{"compound": "HgN2", "space_group": "C2/m", "method": "SOGGA", "remark": "doubtful; without LO-TO splitting", "maximum zone-center phonon frequency (no LO-TO splitting) [cm^-1]": 2415}
{"compound": "Pt3Au2Cu4", "space_group": "C2/m", "method": "EAM (force field)", "remark": "without LO-TO splitting", "maximum zone-center phonon frequency (no LO-TO splitting) [cm^-1]": 213}